DFT results

According to PBE+U, K$_3$Mn$_6$O$_{13}$ (space group C2/m) has a volume per atom of 12.0 Å³/atom.